Calculated properties

Compound  Symmetry  Functional  Result
Pt$_2$SnSb  #51  r2SCAN  volume 20.6 Å³ per atom
OsI2F6  P-1  r²SCAN+rVV10  energy above hull 0.0 meV/atom; cohesive energy 3.44 eV/atom; density 5.42 g/cm³; formation energy with spin-orbit coupling -1.579 eV/atom